Simulation summary

Ge3Sn (P-4m2), dilute solid solution of chromium
functional: DFT-PBEsol
heat of solution of Cr: 1.99 eV
heat of solution of Cr at saturation: 2.21 eV
change of volume by one atom of Cr: -3.7 Å³

Ti5Al2C3 (R-3m), dilute Cr solute
functional: DFT (r2SCAN)
heat of solution of Cr: 0.84 eV
heat of solution of Cr at saturation: 0.93 eV
change of volume by one atom of Cr: -4.9 Å³

TaNb3C4 (Cmmm), dilute Cr solute
functional: DFT-PBEsol
heat of solution of Cr: 0.72 eV
heat of solution of Cr at saturation: 1.07 eV
change of volume by one atom of Cr: -3.9 Å³

Co13Ga3 (Amm2), dilute solid solution of chromium
functional: DFT (r2SCAN)
heat of solution of Cr: 0.38 eV
heat of solution of Cr at saturation: 0.38 eV
change of volume by one atom of Cr: 0.3 Å³

Co8Pd (I4/mmm), dilute Cr solute
functional: DFT (r2SCAN)
heat of solution of Cr: 0.69 eV
heat of solution of Cr at saturation: 1.22 eV
change of volume by one atom of Cr: -2.5 Å³